Computed values

Calculations on a thin film exposing the (10-10) face of Ge1 Ni6 Zn2 (approximately 12 Å thick, indexed in the ordered unit cell, with Pt on the outermost Ni sites) with r²SCAN yield a density of states N(E) averaged over approximately E_F ± 0.2 eV of 0.731 states/eV per atom.